According to DFT (r2SCAN), Y2Pd3Al5 in Ibam has an ε1 at 633 nm of -2.2 and an imaginary part of the relative permittivity at 633 nm of 14.
At the hybrid DFT (HSE06) level, C10H12N2O4Zn in P2/c shows a calculated band-gap energy of 4.66 eV.
According to DFT (r2SCAN), TiNbSi2P2 in P4mm has an EFG Vzz (Ti) of -1.43 ×10²¹ V/m², an EFG asymmetry parameter η at the Ti site of 0.00, an absolute value of the nuclear quadrupole coupling constant of titanium of 8.57 MHz, a max. NQR freq. (Ti) of 1.84 MHz, an EFG Vzz (Nb) of -3.19 ×10²¹ V/m² and an EFG asymmetry parameter η at the Nb site of 0.00.
At the r²SCAN+rVV10 level, NiSiSe3 in C2/m shows a C46 of 3.4 GPa.
According to r²SCAN+U, CoFe3Cr2(PO4)6 in R3 has an EFG Vzz (Co) of -19.7 ×10²¹ V/m², an EFG asymmetry parameter η at the Co site of 0.00, an absolute value of the nuclear quadrupole coupling constant of cobalt of 200 MHz and a max. NQR freq. (Co) of 42.9 MHz.
At the DFT (r2SCAN) level, YNi4As2 in R-3m shows a number of 4d electrons per yttrium atom in filled states of 2.3, a normalized first moment of the occupied Y 4d projected density of states about EF of -3.14 eV, a number of 3d electrons per nickel atom in filled states of 8.9, a normalized first moment of the occupied Ni 3d projected density of states about EF of -1.97 eV, a number of 4s electrons per arsenic atom in filled states of 1.5 and a normalized first moment of the occupied As 4s projected density of states about EF of -12.56 eV.
At the DFT (r2SCAN) level, Mg2NiSn2 in I4_1/amd shows a formation energy of -0.16 eV/atom.
According to DFT (r2SCAN), Zr2Rh2In3 in C2/m has a (ρλ)_max (worst transport axis) of 33.8 ×10⁻¹⁶ Ω m².
At the DFT (r2SCAN) level, Sc14MgZr in Amm2 shows an absolute value of the nuclear quadrupole coupling constant of zirconium of 10.1 MHz and a max. NQR freq. (Zr) of 2.77 MHz.
According to DFT (r2SCAN), RbPu4O12 in C2/m has a saturation magnetisation μ_0M_s of 0.35 T.
According to DFT (r2SCAN), HoCu4In in F-43m has an elastic shear modulus of 60.4 GPa, a Young's modulus (Y) of 155 GPa, a negative ratio of transverse to axial strain of 0.28, a volumetric mass density of 9.72 g/cm³, an incompressibility K of 119 GPa and a Ranganathan–Ostoja-Starzewski anisotropy index of 0.14.
According to DFT (r2SCAN), δ2-MoN (remark: metallic, and in good metals electrons carry most of the heat) has a bulk-to-shear modulus ratio of 1.58, a longitudinal acoustic velocity of 8.66 km s⁻¹, a sound velocity vT (shear mode) of 5.08 km s⁻¹, an average sound speed v_avg of 5.63 km s⁻¹, a θ_Debye of 779 K and a κ_min of 2.3 W m-1 K-1.
At the DFT (r2SCAN) level, Hf2Ni3Zn in P4mm shows an EFG Vzz (Zn) of -1.78 ×10²¹ V/m², an EFG asymmetry parameter η at the Zn site of 0.00, an absolute value of the nuclear quadrupole coupling constant of zinc of 5.25 MHz and a max. NQR freq. (Zn) of 1.57 MHz.
At the r²SCAN shifted to the HSE06 gap level, K2Np3VO12 in C2/m shows a calculated E_onset − Eg of 0.06 eV, an E_onset (direct absorption, α = 10/μm) of 4.39 eV, a direct absorption coefficient at 589 nm of 0.00 per μm and a theoretical maximum power conversion efficiency of a 0.5 μm thick solar cell from direct absorption of 7.1 %.
According to DFT (r2SCAN), Mg2AgSn2 in Cmmm has a first-neighbor distance r(Mg–Ag) of 2.86 angstrom and a first-neighbor distance r(Mg–Sn) of 3.16 angstrom.
According to DFT (r2SCAN), ScCu4Ag in F-43m (remark: metallic, and in good metals electrons carry most of the heat) has a bulk-to-shear modulus ratio of 2.56, a longitudinal acoustic velocity of 4.97 km s⁻¹, a sound velocity vT (shear mode) of 2.52 km s⁻¹, an average sound speed v_avg of 2.82 km s⁻¹, a θ_Debye of 350 K and a κ_min of 0.96 W m-1 K-1.